Calculated properties

At the PBE level, a (110)-oriented surface of VNiSi (space group F-43m) (5.8 Å thick) shows a largest local magnetic moment (spin contribution) of 0.729 μ_B.
According to LDA, a (100)-oriented surface of AgNiIn (space group I4mm) (6.3 Å thick) has a density of states within about 0.2 eV of the Fermi energy of 0.593 states/eV per atom.